InGaAlAs3 in Imm2, (010) surface, 10.4 Å film | r2SCAN+D3(BJ) | surface energy: 0.8 J/m2
(110)-oriented chalcopyrite copper gallium diselenide surface in I-42d, no. 122, 3.9 Å thick film | r2SCAN | surface energy: 0.4 J/m2
AgTcO4 in I41/a, (001) surface, 11.1 Å film | r2SCAN (remark: doubtful: it includes the strain energy of another functional's geometry) | surface energy: 0.2 J/m2
(100)-oriented Ti5NbN6 surface in C2/m, no. 12, 4.5 Å thick film | PBE (remark: doubtful: it includes the strain energy of another functional's geometry) | surface energy: 2.8 J/m2
(010)-oriented PdNiSi2 surface in P2_1/m, no. 11, 3.4 Å thick film | PBE | surface energy: 1.4 J/m2
(100)-oriented t-zirconium dioxide surface, 7.2 Å thick film | SevenNet-l3i5 (machine-learned potential) | surface energy: 0.9 J/m2; vs observed: ZrO2 (tetragonal, P42/nmc): mean surface energy = 0.9 J/m² (powder, nanostructure, surface enthalpy, nanocrystalline, area from XRD crystallite size, oxide melt solution calorimetry)
(001)-oriented CaC2-type barium peroxide surface, 10.1 Å thick film | r2SCAN | surface energy: 0.3 J/m2
In2SbBi in R3m, (11-20) surface, 7.2 Å film | PBE | surface energy: 0.3 J/m2
(010)-oriented In3AlGaP5 surface in Cm, no. 8, 4.0 Å thick film | r2SCAN+rVV10 | surface energy: 0.8 J/m2
(11-20)-oriented AlCu surface in R-3m, no. 166, 9.6 Å thick film | PBE (remark: doubtful: it includes the strain energy of another functional's geometry) | surface energy: 1.1 J/m2
(11-20)-oriented ordered Ga0.4Al0.6As surface in R3m, no. 160, 8.1 Å thick film | PBE | surface energy: 0.6 J/m2
(11-20)-oriented YScAlN3 surface in P3m1, no. 156, 6.3 Å thick film | PBEsol (remark: doubtful: it includes the strain energy of another functional's geometry) | surface energy: 2.1 J/m2
NbReSi in P-62m, (10-10) surface, 5.9 Å film | r2SCAN (remark: doubtful: it includes the strain energy of another functional's geometry) | surface energy: 2.8 J/m2
(100)-oriented hafnia surface in Pca2_1, no. 29, 10.4 Å thick film | WC (remark: doubtful: it includes the strain energy of another functional's geometry) | surface energy: 1.7 J/m2
(100)-oriented SnSi2CGe2 surface in Imm2, no. 44, 7.5 Å thick film | PET-OMat-S (machine-learned potential) | surface energy: 1.0 J/m2
RuTeSe in Pmn21, (010) surface, 18.5 Å film | PBEsol | surface energy: 1.2 J/m2
(0001)-oriented aluminium sulfide surface in R-3c, no. 167, 8.2 Å thick film | MACE-MPA-0 (machine-learned potential) | surface energy: 0.0 J/m2
MgAg2 in Cmcm, (001) surface, 9.5 Å film | r2SCAN (remark: doubtful: it includes the strain energy of another functional's geometry) | surface energy: 0.9 J/m2
(110)-oriented ordered In0.5Ga0.5 surface in Pm-3m, no. 221, 7.5 Å thick film | PBEsol | surface energy: 0.4 J/m2
(100)-oriented VPtNi surface in Imm2, no. 44, 6.6 Å thick film | MACE-MPA-0 (machine-learned potential) | surface energy: 2.3 J/m2
(100)-oriented zinc oxide surface in P4_2/mnm, no. 136, 11.2 Å thick film | LDA (remark: doubtful: it includes the strain energy of another functional's geometry) | surface energy: 0.8 J/m2
(010)-oriented Hg2ZnTe3 surface in Imm2, no. 44, 13.8 Å thick film | r2SCAN+rVV10 (remark: doubtful: it includes the strain energy of another functional's geometry) | surface energy: 0.3 J/m2
Ti4CS in I-4m2, (100) surface, 4.5 Å film | PBE | surface energy: 1.0 J/m2
(100)-oriented MgAg3 surface in I4/mmm, no. 139, 6.1 Å thick film | revPBE+D3(BJ) (remark: doubtful: it includes the strain energy of another functional's geometry) | surface energy: 1.8 J/m2
(100)-oriented bismuth arsenide surface in C2/m, no. 12, 10.8 Å thick film | PBE (remark: doubtful: it includes the strain energy of another functional's geometry) | surface energy: 0.1 J/m2
(11-20)-oriented 2H-copper scandium oxide surface, 8.0 Å thick film | PBE (remark: doubtful: it includes the strain energy of another functional's geometry) | surface energy: 1.0 J/m2
(11-20)-oriented In2GaAs2Sb surface in P3m1, no. 156, 6.5 Å thick film | PBEsol | surface energy: 0.5 J/m2
(001)-oriented In2WO6 surface in P4_2/mnm, no. 136, 4.8 Å thick film | PET-OMat-S (machine-learned potential) | surface energy: 1.3 J/m2
Ge2BiSbTe5 in Cm, (010) surface, 9.1 Å film | WC (remark: doubtful: it includes the strain energy of another functional's geometry) | surface energy: 0.3 J/m2
(110)-oriented rock-salt barium sulfide surface, 6.8 Å thick film | BLYP+D3(BJ) (remark: doubtful: it includes the strain energy of another functional's geometry) | surface energy: 1.1 J/m2
(10-10)-oriented manganese antimonide surface in P6_3/mmc, no. 194, 13.8 Å thick film | vdW-DF2 (remark: doubtful: it includes the strain energy of another functional's geometry) | surface energy: 0.5 J/m2
(100)-oriented KLaPdO3 surface in C2/m, no. 12, 6.5 Å thick film | MACE-MPA-0 (machine-learned potential) | surface energy: 0.5 J/m2